Simulation summary

PaPuGe2O8 [I-4m2]
functional: r²SCAN
hole effective mass mh* in the (001) plane: 40 m₀
mh* along c: 28 m₀

Mg15Mn [P-6m2]
functional: r²SCAN
(ρλ)_max (worst transport axis): 19.1 ×10⁻¹⁶ Ω m²
current spin polarisation P: 20 %